| Formula | Space group | Method | Result |
|---|---|---|---|
| Sr2BiTaO6 | R-3 | r2SCAN+D3(BJ)-ATM | mean electronic dielectric constant ε∞ 4.992; long-wavelength refractive index n∞ averaged over polarisation directions 2.234; double refraction (ne − no) -0.037 |
| CdAgRhH6 | F-43m | GGA-PBEsol | electron band mass 0.57 m_0 |